Calculations on HfTiTa6Si4 (Amm2) with PET-OMat-S (machine-learned potential) yield a bulk elastic modulus of 190 GPa.

Calculations on Mo3Ta2C2N3 (P3m1, #156) with PBEsol yield a V/N of 10 A^3/atom.

Calculations on SnMnF6 (P-1, #2) (on the lattice of CuSnF6) with N12-SX yield a highest spin moment of any atom of 4.604 Bohr magnetons.

With HSE06, we obtain for AuRb4I3 (Cmmm, #65) a calculated Eg (direct) of 3.841 eV.

With PBEsol, we obtain for Sn2Ag (Fm-3m, #225) (on the lattice of CuSn2) (remark: without LO-TO splitting) an ω_max(Γ) of 158 cm⁻¹.

Calculations on AlNb2C (R3m, #160) with PBEsol yield a room-temperature resistivity of 16 uOhm cm. When AlNb2C (P63/mmc) is measured, the resistivity is 29.4 μΩ cm (ceramic).

With PBEsol, we obtain for OsSb4 (C2221, #20) a hole effective mass (harmonic mean over directions) of 0.712 m_0, an isotropic shear modulus μ (Hill approximation) of 52.38 GPa, an E_Hill of 132.9 GPa, a ν_VRH of 0.268 and a polycrystalline P-wave velocity of 4.309 km s⁻¹.

Calculations on ordered ScGe0.5Sn0.5O3 (R3, #146) with MGGAC yield a hole effective mass (harmonic mean over directions) of 2.202 m_0.

Calculations on PdSe2F (C2221, #20) (+1% uniaxial strain along [100]) with PBEsol yield a V/N of 19 A^3/atom.

With r2SCAN, we obtain for ordered In0.2Al0.8P0.2As0.8 (Imm2, #44) a min. optical phonon freq. at Γ (imag. as negative) of 57.20 cm⁻¹.

Calculations on ordered In0.75Al0.25Sb0.5As0.5 (R3m, #160) (+2.4% biaxial strain in the (0001) plane) with r2SCAN yield a min. optical phonon freq. at Γ (imag. as negative) of 31.23 cm⁻¹.

With r2SCAN, we obtain for Cs3AgTe (P63/m) (-1.5% uniaxial strain along [0001]) an elastic strain energy of 0.927 meV atom⁻¹ and a uniaxial normal stress (compression negative) of -0.402 GPa.

Calculations on ZnPtTi4 (P4/mmm, #123) with PBEsol yield an E_form of -0.4 eV per atom.

With r2SCAN, we obtain for RhW3 (Fm-3m, #225) a volumetric mass density of 17.53 g/cm³, a mean nearest-neighbor separation of 2.721 Å, a length of lattice vector a of 6.283 Å and a mean bond length between the W site and its 8 nearest neighbours of 2.721 Å.

With PBEsol, we obtain for Ti2N (Cmcm) a room-temperature resistivity of 17 uOhm cm.

With r2SCAN, we obtain for SnInPd (F-43m, #216) a min. optical phonon freq. at Γ (imag. as negative) of 125.5 cm⁻¹.

With r2SCAN, we obtain for Ba2RbO6At (R-3, #148) a volumetric mass density of 6.008 g/cm³, a mean nearest-neighbor separation of 2.203 Å, a length of lattice vector a of 6.531 Å, a unit-cell parameter c of 14.95 Å and a mean bond length between the Ba site and its 6 nearest neighbours of 2.798 Å.

Calculations on lutetium oxyselenide (Lu2O2Se) (P-3m1, #164) with PBEsol yield a V/N of 16 A^3/atom.

With PBEsol, we obtain for AgPd3Ta2 (P4mm, #99) a DOS within ~0.2 eV of EF of 0.570 states/eV per atom, a Drude ħω_p (rms average over x, y and z) of 3.085 eV, an in-plane Drude plasma frequency of 3.368 eV, a free-carrier plasma energy in the c direction of 2.424 eV, a directionally averaged resistivity–mean free path product of 21.09 10⁻¹⁶ Ω m² and a product of resistivity and electron mean free path in the ab plane of 17.12 10⁻¹⁶ Ω m².

Calculations on Ru3V3NbTa2Ti3 (Cmm2, #35) with PBEsol yield a min. optical phonon freq. at Γ (imag. as negative) of 118.2 cm⁻¹.

With WC, we obtain for YAlO3 (P3m1) an effective mass of electrons of 0.39 m_0.

With HSE06, we obtain for MnNb4 (I4/m, #87) (+1% biaxial strain in the (001) plane) a min. optical phonon freq. at Γ (imag. as negative) of 150.2 cm⁻¹.

With r2SCAN, we obtain for MgZnAl (I4mm) a length of lattice vector a of 2.906 Å, a unit-cell parameter c of 12.14 Å, a volumetric mass density of 3.780 g/cm³ and a mean nearest-neighbor separation of 2.795 Å.

With HSE06+D3(BJ), we obtain for Lu2YF3Br6 (C2/m, #12) a V/N of 27 A^3/atom.